Calculated properties

r2SCAN gives the (110) surface of Nb2Rh2GaSb (I-42d) (ending in Nb2Rh2GaSb over Nb2Rh2GaSb) a work function of 4.2 eV.